When rhombohedral SrZn(CO3)2 [R-3, rhombohedral] is calculated with HSE06, the calculated bandgap is 6.10 eV. When tetragonal Li5La5Si4N12 [P-4b2, tetragonal] is calculated with HSE06, the calculated bandgap is 3.54 eV. We ran HSE06 on monoclinic Na2UO2Se2 [C2/m, monoclinic] and found that its calculated bandgap is 1.93 eV. We ran HSE06 on rhombohedral AlNb3(AsO4)6 [R3, rhombohedral] and found that its calculated bandgap is 4.88 eV. We ran r2SCAN+rVV10 on C16H19IO3S [P-1] and found that its calculated bandgap is 3.28 eV. We ran r2SCAN on Ca5La [P4/mmm] and found that its calculated bandgap is 0.00 eV. When orthorhombic Na2LiGaP2 [Ibam, orthorhombic] is calculated with r2SCAN, the calculated bandgap is 1.28 eV. We ran HSE06 on monoclinic Cs6Cd2O5 [Cm, monoclinic] and found that its calculated bandgap is 2.65 eV. We ran r2SCAN+rVV10 on triclinic C16H14F2N2O2 [P-1, triclinic] and found that its calculated bandgap is 3.72 eV. We ran r2SCAN+rVV10 on monoclinic Li2CaNpTe4 [P2/m, monoclinic] and found that its calculated bandgap is 0.74 eV. When cubic LiScNiSn [F-43m, cubic] is calculated with HSE06, the calculated bandgap is 0.61 eV. When Au2(Se6)(AsF6)2 [P-1] is calculated with HSE06, the calculated bandgap is 2.14 eV. We ran HSE06 on triclinic Li2PdP4O12 [P-1, triclinic] and found that its calculated bandgap is 4.09 eV. We ran r2SCAN on cubic Co5AuS8 [F-43m, cubic] and found that its calculated bandgap is 0.00 eV. When trigonal NiNpMoO6 [P-31c, trigonal] is calculated with HSE06, the calculated bandgap is 1.03 eV. When orthorhombic CsAgCmSe3 [Cmcm, orthorhombic] is calculated with r2SCAN+rVV10, the calculated bandgap is 0.00 eV.